| Crystal | Case | Method | Remark | Adsorption energy of the intact molecule, negative when bound [eV] |
|---|---|---|---|---|
| SiOCH model surface of methylated a-SiO2 (2.8 Si-CH3/nm², 1.4 OH/nm²) | tricarbonyl(trimethylenemethane)ruthenium adsorbed on a full inhibitor layer of butyltrihydroxysilane (bound by Si(nBu)(OH)3 → SiC4H11O3* + H*; 2.8 per nm²), slab cell with a surface area of 1.45 nm² | r²SCAN+rVV10 | not checked against measurements; one patch of a glass that a learned potential made; the slab may have a lower form | -0.62 |